r²SCAN+rVV10 gives Cs₂LuScS₄ (P3̄m1) a mean atomic volume of 26.4 Å³/atom.